DFT results

formula  case  method  remark  segregation energy from a substitutional site in bulk CuAl2 (negative if bound) [eV]
Co on the Cu site at the (101)[010] symmetric tilt grain boundary in θ-CuAl₂  substituting for Cu 2.0 Å from the boundary plane, one solute atom per 0.92 nm²  r2SCAN meta-GGA  not checked against measurements; a lower structure of the clean boundary exists  -0.20